DFT results

Hf4Si2CN (P-3m1) was studied in DFT-r2SCAN, where its E_f equals -1.02 eV atom⁻¹.

Within RPA@r2SCAN, LiRh2Ga (Fm-3m, no. 225) is found to have an E_f of -0.52 eV atom⁻¹.

KZnP (P63/mmc) was studied in TM, where its E_f equals -0.41 eV atom⁻¹.

HfAuSn (F-43m) was studied in DFT-PBEsol, where its E_f equals -0.29 eV atom⁻¹.

Within DFT-HSE06, Al3BP4 (Amm2, no. 38) is found to have an E_f of -0.47 eV atom⁻¹.

Within DFT-PBEsol, Zr3SiC (Pm-3m, no. 221) is found to have an E_f of -0.52 eV atom⁻¹.

Within mBEEF, Gd6TeO12 (R-3, no. 148) (remark: doubtful: it includes the strain energy of another functional's geometry) is found to have an E_f of -3.32 eV atom⁻¹.

Mo2AsP (Pmc2_1, no. 26) was studied in r2SCAN+SOC, where its E_f equals -0.42 eV atom⁻¹.

Ca2AuIn3 (Cm, no. 8) was studied in PET-OMat-S (machine-learned potential), where its E_f equals -0.55 eV atom⁻¹.

Ag2MnPbSe4 (I-42m, no. 121) was studied in r2SCAN-L (remark: doubtful: it includes the strain energy of another functional's geometry), where its E_f equals -0.33 eV atom⁻¹.

Ti3Fe2Ga3 (P-62m, no. 189) was studied in DFT-r2SCAN, where its E_f equals -0.31 eV atom⁻¹.

Within DFT (LDA), In5Al3As8 (Cm, no. 8) (remark: doubtful: it includes the strain energy of another functional's geometry) is found to have an E_f of -0.29 eV atom⁻¹.

Within DFT-HSE06, La2Si2O7 (C2/m, no. 12) is found to have an E_f of -3.37 eV atom⁻¹.

Mg2In2O5 (R3m, no. 160) was studied in DFT (LDA), where its E_f equals -2.15 eV atom⁻¹.

Within PET-OMat-S (machine-learned potential), CaCuAs (P63/mmc) is found to have an E_f of -0.81 eV atom⁻¹.

KGaTe2 (I4/mcm, no. 140) was studied in BEEF-vdW, where its E_f equals -0.73 eV atom⁻¹.